AlTaO₄ in No. 109, temperature: 300, grain: 20, mass of: Al, mass: 10.8
functional: Boltzmann equation in the hybrid HSE06, with Al's mass set to 10.8
orientationally averaged κph at room temperature from the BTE with HSE06 force constants and an artificial mass for one element: 12.49 W/(m·K)
lattice thermal conductivity along the most conductive direction at room temperature from the Boltzmann transport equation (HSE06, atomic mass of one element changed): 12.79 W/(m·K)
lattice thermal conductivity along the least conductive direction at room temperature (BTE, HSE06, atomic mass of one element changed): 11.90 W/(m·K)
HSE06 BTE anisotropy factor of κ_lat (max/min over directions) at room temperature with the mass of one atomic species changed: 1.07
average κL without isotope scattering at room temperature (HSE06 BTE, one element's mass modified): 12.50 W/(m·K)
average fractional linewidth Γ/ω at room temperature from the HSE06 phonon BTE with a fictitious mass for one atomic species: 1.99 %

Cu₃In₂CmO₆ in No. 12, temperature: 300, grain: 50, mass of: Cm, mass: 175.0
functional: Boltzmann equation in the hybrid HSE06, with Cm's mass set to 175
remark: without scattering by spins
orientationally averaged κph at room temperature from the BTE with HSE06 force constants and an artificial mass for one element: 8.77 W/(m·K)
lattice thermal conductivity along the most conductive direction at room temperature from the Boltzmann transport equation (HSE06, atomic mass of one element changed): 10.90 W/(m·K)
lattice thermal conductivity along the least conductive direction at room temperature (BTE, HSE06, atomic mass of one element changed): 7.62 W/(m·K)
HSE06 BTE anisotropy factor of κ_lat (max/min over directions) at room temperature with the mass of one atomic species changed: 1.43
average κL without isotope scattering at room temperature (HSE06 BTE, one element's mass modified): 8.84 W/(m·K)
a-axis phonon thermal conductivity κph at room temperature from HSE06 Boltzmann transport with one element's mass artificially changed: 7.83 W/(m·K)